Formula; Space group; System; Functional; Result
trigonal Fe2Co3Al; P-3m1; -; phonons alone in PBEsol, with the spins held in order, at 300 K; "phonon-limited electrical resistivity at 300 K 5.15 uOhm cm; electron MFP for e-ph scattering ℓ_e-ph(300 K) 27.5 nm"
orthorhombic Mn5Co6Al; Cmmm; -; phonons alone in PBEsol, with the spins held in order, at 300 K; phonon-limited electrical resistivity at 300 K 28.52 uOhm cm
Sc2SbS; R-3m; spin-orbit: if heavy; the Boltzmann equation for a metal (on r2SCAN's electron-phonon coupling, with PBEsol's spin-orbit correction); "phonon-limited electrical resistivity at 300 K 39.35 uOhm cm; r2SCAN electron-phonon resistivity at 300 K in the lowest-resistivity direction, including any SOC correction 33.79 uOhm cm; maximum-to-minimum directional resistivity ratio from r2SCAN with any spin-orbit coupling correction 1.74; r2SCAN electron mean free path at 300 K, including any spin-orbit correction 4.5 nm; electron transport relaxation time τ_tr at 300 K (Drude model, r2SCAN, incl. any SOC correction) 8.4 fs; r2SCAN square-wire resistivity ρ (w = 8 nm, T = 300 K, any SOC correction included) 51.4 uOhm cm"
tetragonal Fe2Pt3Al; P4/mmm; -; phonons alone in PBEsol, with the spins held in order, at 300 K; "phonon-limited electrical resistivity at 300 K 6.27 uOhm cm; electron MFP for e-ph scattering ℓ_e-ph(300 K) 29.6 nm"